{"formula": "La-Rh-Li-In compound La4RhLi2In", "sg": "#166", "xc": "MACE-MPA-0 (machine-learned potential)", "remark": "without LO-TO splitting", "maximum zone-center phonon frequency (no LO-TO splitting) [1/cm]": 263}